Computed values

Task: estimate the DFT (r2SCAN) result for Ag3MnF7 in Cm (remark: doubtful: it includes the strain energy of another functional's geometry).
Answer: ΔH_f -1.88 eV atom⁻¹

Q: What does SevenNet-l3i5 (machine-learned potential) give for LiSbO2 in P2_1/m?
A: The ΔH_f is -1.60 eV atom⁻¹.

Task: estimate the r2SCAN+D4 result for Cd2HgO3 in Cc (remark: doubtful: it includes the strain energy of another functional's geometry).
Answer: ΔH_f -0.98 eV atom⁻¹

Q: What does mBEEF give for Hf4NO in P2_1/c (remark: doubtful: it includes the strain energy of another functional's geometry)?
A: The ΔH_f is -1.56 eV atom⁻¹.

Q: What does rVV10 give for HfZrSnS6 in R3?
A: The ΔH_f is -1.24 eV atom⁻¹.

Q: What does PET-OMat-S (machine-learned potential) give for URuSn in P-62m?
A: The ΔH_f is -0.26 eV atom⁻¹.

Task: estimate the BEEF-vdW result for SrPt3Ga4 in P4/mmm.
Answer: ΔH_f -0.70 eV atom⁻¹

Q: What does DFT (PBEsol) give for Au4Ag2Cd2Sn in C2/m?
A: The ΔH_f is -0.09 eV atom⁻¹.

Q: What does DFT (PBEsol) give for Hg2SnGeAs4 in I-4?
A: The ΔH_f is 0.02 eV atom⁻¹.

Task: estimate the rVV10 result for Ta2CrS6 in C2/m.
Answer: ΔH_f -1.04 eV atom⁻¹

Q: What does PET-OMAD-S (machine-learned potential) give for Ti2IrSi2 in C2/m?
A: The ΔH_f is -0.89 eV atom⁻¹.

Task: estimate the DFT (PBEsol) result for Al8P5Bi2As in Pm.
Answer: ΔH_f -0.32 eV atom⁻¹

Task: estimate the hybrid DFT (HSE06) result for Zn4SiGe3As8 in C2 (remark: doubtful: it includes the strain energy of another functional's geometry).
Answer: ΔH_f -0.20 eV atom⁻¹

Q: What does HSE06+D3(BJ) give for V3Te2 in I4/mmm (remark: doubtful: it includes the strain energy of another functional's geometry)?
A: The ΔH_f is -0.26 eV atom⁻¹.

Q: What does MACE-MPA-0 (machine-learned potential) give for ScNiAl in P-62m?
A: The ΔH_f is -0.64 eV atom⁻¹.

Q: What does MACE-MPA-0 (machine-learned potential) give for VCo3Ni4 in I4/mmm?
A: The ΔH_f is -0.09 eV atom⁻¹.

Task: estimate the DFT (r2SCAN) result for Sr2P2O7 in C2/m.
Answer: ΔH_f -2.96 eV atom⁻¹

Q: What does AM05 give for In2Ag12AlGa in I4/mmm (remark: doubtful: it includes the strain energy of another functional's geometry)?
A: The ΔH_f is -0.05 eV atom⁻¹.

Task: estimate the SevenNet-0 (machine-learned potential) result for CaAuZn3 in Cmcm.
Answer: ΔH_f -0.42 eV atom⁻¹

Q: What does DFT (r2SCAN) give for Sc6AsP2Sb2Bi in C2/m?
A: The ΔH_f is -1.32 eV atom⁻¹.

Task: estimate the MACE-MPA-0 (machine-learned potential) result for Mg2Cd2Te3Se in C2.
Answer: ΔH_f -0.75 eV atom⁻¹

Q: What does SevenNet-l3i5 (machine-learned potential) give for Pt2Ni2Cu5Al in C2?
A: The ΔH_f is -0.22 eV atom⁻¹.

Q: What does DFT (r2SCAN) give for Ti6Cu4In5Pb in Amm2?
A: The ΔH_f is -0.16 eV atom⁻¹.

Task: estimate the hybrid DFT (HSE06) result for Sc3Zr2Co2 in C2/m (remark: doubtful: it includes the strain energy of another functional's geometry).
Answer: ΔH_f -0.08 eV atom⁻¹

Q: What does PET-OMAD-S (machine-learned potential) give for TiCu2Al4 in R3m?
A: The ΔH_f is -0.09 eV atom⁻¹.

Task: estimate the GAM result for ZnReF6 in R-3 (remark: doubtful: it includes the strain energy of another functional's geometry).
Answer: ΔH_f -2.19 eV atom⁻¹

Q: What does DFT (r2SCAN) give for FeCoNi in Pnma?
A: The ΔH_f is 0.00 eV atom⁻¹.

Q: What does DFT-LDA give for Zn3CdHgSeTe4 in Pm (remark: doubtful: it includes the strain energy of another functional's geometry)?
A: The ΔH_f is -0.33 eV atom⁻¹.

Task: estimate the DFT (PBEsol) result for Ca2Ag2BiSb in Pmc2_1.
Answer: ΔH_f -0.65 eV atom⁻¹

Q: What does r2SCAN+SOC give for Ca5LaN4 in C2/m?
A: The ΔH_f is -0.98 eV atom⁻¹.

Task: estimate the hybrid DFT (HSE06) result for MnFe3Co2 in Cmmm (remark: doubtful: it includes the strain energy of another functional's geometry).
Answer: ΔH_f -0.08 eV atom⁻¹

Q: What does PET-MAD-S 1.6 (machine-learned potential) give for AuCu4 in I4/mmm?
A: The ΔH_f is 0.01 eV atom⁻¹.